- orthorhombic nickel monogermanide in Pnma, no. 62, (110) surface, slab thickness = 4.3 Å: r2SCAN (remark: doubtful: it includes the strain energy of another functional's geometry) γ<sub>surf</sub> 1.5 J m-2
- TiTaNbIr in F-43m, no. 216, (110) surface, slab thickness = 8.9 Å: LDA (remark: doubtful: it includes the strain energy of another functional's geometry) γ<sub>surf</sub> 3.0 J m-2